Compound & Symmetry & Theory & Result \\
\hline
NaMnRuBr$_6$ & No. 149 & r2SCAN+U+rVV10 & formation energy -0.96 eV per atom \\
CuF3 & Fd-3m & DFT (r2SCAN) & calculated band gap 1.13 eV \\
CeNiGa$_2$ & No. 65 & DFT (r2SCAN) & formation energy -0.64 eV per atom \\
TlAg(NO2)2 & P1 & DFT (r2SCAN) & volume 17.0 Å³ per atom \\
Mg$_2$InSbTe$_2$ & No. 156 & DFT (r2SCAN) & calculated band gap 1.11 eV \\
Rb$_3$Co$_2$O$_5$ & No. 12 & r2SCAN+U & formation energy -1.36 eV per atom \\
KLuHf$_2$O$_6$ & No. 164 & DFT-PBE & density 8.38 g/cm³; energy above competing phases 120 meV/atom; cohesive energy 6.75 eV/atom \\
delta-Ni$_5$Ga$_3$ & - & DFT (r2SCAN) & shear modulus 74.9 GPa; Young's modulus 198 GPa \\
YNb2Mo2N5 & R-3m & DFT-PBE & net magnetic moment 0.00 μB per atom \\
KCu$_2$TaSe$_4$ & No. 40 & r2SCAN+rVV10 & density 5.44 g/cm³; energy above competing phases -2 meV/atom; cohesive energy 4.37 eV/atom \\
Li$_2$CdSiS$_4$ & No. 33 & HSEsol & net magnetic moment 0.00 μB per atom \\
TlP$_6$Cl & No. 8 & r2SCAN+rVV10 & density 3.78 g/cm³; energy above competing phases 54 meV/atom; cohesive energy 3.37 eV/atom \\
HfVO4 & Imma & DFT (r2SCAN) & largest atomic moment 0.67 μB; magnetisation 0.00 T \\
LiAu$_2$ & No. 227 & DFT (r2SCAN) & formation energy -0.33 eV per atom \\
Cs₂KYBr₆ & #84 & r2SCAN+rVV10 & volume 35.8 Å³ per atom \\
CsAlH2 & Cmcm & hybrid DFT (HSE06) & net magnetic moment 0.00 μB per atom \\